At the PBE level, InGa3O6 (Cm) shows a cell volume per atom of 11.7 Å³ per atom.
At the PET-OMat-S (machine-learned potential) level, CrW2CN2 (Amm2) shows a B$_0$ of 360 GPa.
Measurements on Si0.7Ge0.3 (alloy, amorphous) find an optical gap of 1.55 eV (film, hydrogenated (a-Si1-xGex:H), glow discharge). According to HSE06@PBE, Ge$_3$Si$_7$ (#44) has a calculated energy band gap of 0.99 eV.
At the PBEsol level, SrLa$_2$Sn$_3$O$_9$ (#164) shows a cell volume per atom of 14.4 Å³ per atom.
According to PBE, InGa3Al2P6 (Pm) (+0.5% uniaxial strain along [010]) has an energy relative to the unstrained structure of 0.226 meV per atom and a uniaxial stress (tension positive) of 0.584 GPa.
Experiment gives Sn (white tin, I41/amd) a density of 7.3 g/cm³ (293 K). At the PBEsol level, hexagonal diamond elemental tin shows a density of 5.695 g/cc, an average nearest-neighbour interatomic distance of 2.819 Å, a unit cell dimension a of 4.600 Å, a unit cell dimension c of 7.555 Å and a mean bond length between the Sn site and its 4 nearest neighbours of 2.822 Å.
According to PBE0, SnPb2SeTe2 (P-3m1) (+1.2% uniaxial strain along [11-20]) has a calculated energy band gap of 1.03 eV.
According to PBEsol, Mg$_3$Zn$_2$S$_3$Se$_2$ (#8) has an electron effective mass of 0.19 m_0.
According to r2SCAN, Sn4Ge2Se3Te3 (P2/m) (at 4 GPa) has a unit cell dimension a of 7.257 Å, a cell parameter along the b axis of 4.194 Å, a unit cell dimension c of 10.32 Å, a density of 6.555 g/cc, an average nearest-neighbour interatomic distance of 2.943 Å and a shortest bond length from Te to its first coordination sphere of 2.870 Å.
At the HSE06@PBE level, ZrGeO4 (I41/a) (-1.2% biaxial strain in the (110) plane) shows a calculated E$_g$ (direct) of 6.086 eV.
According to PW91, TaVO$_5$ (#107) (external pressure of 4 GPa) has a calculated energy band gap of 0.25 eV.
At the PBEsol level, a sheet of Sb2Te3 (-0.8% uniaxial strain along a shortest lattice vector) shows a VBM depth below vacuum of 4.92 eV.
According to PET-OMAD-S (machine-learned potential), Cd$_2$AsCl (#160) ((0001) biaxial strain, ε$_∥$ = +2.4%, ε$_⊥$ = 0) (remark: without LO-TO splitting) has an ω$_{max}$(Γ) of 209 cm⁻¹.
At the PBEsol level, MgZn$_5$O$_6$ (#146) ((0001) biaxial strain, ε$_∥$ = +2%, ε$_⊥$ = 0) shows an electron effective mass of 0.17 m_0.
At the PBE level, shandite-type Ni$_3$Sn$_2$S$_2$ (#166) shows a density of electronic states g(E) within roughly 0.2 eV on either side of the Fermi level of 0.499 states/eV per atom.
According to PBE+D3, InGaAsSb (Pmm2) (-1.2% biaxial strain in the (100) plane) has a cell volume per atom of 28.6 Å³ per atom.
According to SevenNet-l3i5 (machine-learned potential), Al4P3Sb (Amm2) has a Debye temperature from elastic wave velocities of 396.4 K.
According to HSE06@PBE, Ba$_4$Se$_3$O (#221) has a calculated E$_g$ (direct) of 2.689 eV.
According to PBE, Sn3Bi2 (Pn-3m) has a heat of formation of 0.22 eV atom⁻¹.
At the PET-OMat-S (machine-learned potential) level, Na2MnCoAs2 (P-4m2) shows an elastic tensor component C$_{44}$ of 24.55 GPa.
According to PBE, GeSi$_2$N$_4$ (#6) (-2.4% (100) biaxial strain) has a half-trace of the in-plane stress tensor (compression negative) of -10.19 GPa.
At the PBEsol level, half-Heusler TiPdSn (#216) shows a density of 7.871 g/cc, an average nearest-neighbour interatomic distance of 2.654 Å, a unit cell dimension a of 6.130 Å and a mean bond length between the Ti site and its 4 nearest neighbours of 2.654 Å.
At the SevenNet-0+D3(BJ) (machine-learned potential) level, Na$_2$TiWO$_6$ (#146) (external pressure of 6 GPa) shows a cell volume per atom of 11.5 Å³ per atom.
At the PBEsol level, Y$_3$Cu$_2$ (#176) (+3% (11$\bar{2}$0) biaxial strain) shows a cell volume per atom of 23.6 Å³ per atom.
At the rVV10 level, TiAlI$_6$ (#146) (remark: without LO-TO splitting) shows an ω$_{max}$(Γ) of 257 cm⁻¹.
At the PET-OMat-S (machine-learned potential) level, C$_2$GeSi (#160) shows a cell volume per atom of 11.3 Å³ per atom.
When BP (zincblende, F-43m) at ambient pressure is measured, the static permittivity is 11 (300 K). At the r2SCAN level, wurtzite boron monophosphide (external pressure of 5 GPa) shows a static k value of 8.8.
At the vdW-DF-cx level, TiSSe (#164) shows a density of states at the Fermi level of 0.297 states/eV per atom.
According to PBE+D3(BJ), BaSrF2Cl2 (Imma) (+0.5% uniaxial strain along [010]) has a calculated E$_g$ (direct) of 5.658 eV.
At the PBEsol level, Ge2Sb2Te5 (Cm) (+1% biaxial strain in the (001) plane) shows a half-trace of the in-plane stress tensor (compression negative) of 1.005 GPa.
At the PET-OMat-S (machine-learned potential) level, InGa$_2$Al$_2$P$_5$ (#44) ((010) biaxial strain, ε$_∥$ = -3.6%, ε$_⊥$ = 0) shows an energy relative to the unstrained structure of 33.98 meV per atom and a half-trace of the in-plane stress tensor (compression negative) of -7.443 GPa.
According to PBE, Al$_2$AsSb (#115) has a hole eff. mass (directional harmonic avg.) of 0.175 m_0, a G$_H$ of 34.37 GPa, an E$_{Hill}$ of 86.14 GPa, an elastic tensor component C$_{11}$ of 109.3 GPa and an elastic tensor component C$_{12}$ of 22.23 GPa.